First-principles data

With HSE, we obtain for V_O-Hf_La in A-La₂O₃ (charge -3, spin 1, on the O site with 4 La at a mean 2.39 Å, about Cs symmetry, nucleus: La with 6 O at 2.38 to 3.01 Å, with the most spin) (remark: hardly checked against measurements for such a metal; the ground state is unsure; the orbital term is left out, and may be large; the isotropic part lacks core polarization) a ¹³⁹La isotropic hyperfine coupling constant of 55.0 MHz and an anisotropic HF constant b of ¹³⁹La (defined by A∥ = a + 2b) of -5.68 MHz.